monoclinic In₂Bi₂SSeTe₄ [Cm, No. 8]
functional: r²SCAN+D3(BJ)
density: 6.805 g/cm³
mean distance to the nearest neighbour: 2.817 Å
lattice constant a: 20.12 Å
lattice constant b: 4.200 Å
lattice constant c: 7.374 Å
β of the conventional cell: 96.20 °

monoclinic In₆Al₃GaP₂As₈ [C2, No. 5]
functional: MACE-MPA-0 (machine-learned potential)
shear modulus (Hill average): 26.43 GPa
Young's modulus (Hill average): 69.49 GPa
highest zone-centre vibration of the computed cell: 367.1 cm⁻¹
energy of mixing from In3Al2PAs4 and In3Ga2PAs4 in the Imm2 structure: -1.373 meV/atom
Poisson's ratio (Hill average): 0.315
Vickers hardness (empirical estimate): 3.991 GPa

WSSe [Pnma], sheet, 2 layers
functional: rev-vdW-DF2
electron affinity: 3.87 eV

trigonal Nb₂W₃Mo₄ [P3̄m1, No. 164], (101̄0) facet, d_slab = 7.7 Å
functional: rev-vdW-DF2
remark: doubtful: it includes the strain energy of another functional's geometry
surface energy: 3.46 J/m2

hexagonal Hf₆PtP₂ [P6̄2m, No. 189], (101̄0) facet, d_slab = 12.7 Å
functional: DFT (r2SCAN)
density of states within about 0.2 eV of the Fermi level: 0.796 states/eV per atom

monoclinic InAl₇P₄As₄ [Pm, No. 6], Si on the P site (SiP) (site 2 of 4), on 1 of 16 sublattice sites
functional: hybrid DFT (HSE06)
remark: doubtful: it includes the strain energy of another functional's geometry
substitution energy: 3.02 eV

triclinic Hf₄NO [P1̄, No. 2]
functional: DFT-LDA
density of states within about 0.4 eV of the Fermi level: 0.482 states/eV per atom

cubic MnAl [Pm3̄m, No. 221]
functional: DFT (PBEsol)
density of states within about 0.4 eV of the Fermi level: 0.981 states/eV per atom
spin polarisation near the Fermi level: -76.36 %
largest spin moment on one atom: 1.838 μB
measured: MnAl (τ, P4/mmm): ordered moment = 1.94 μB (for Mn)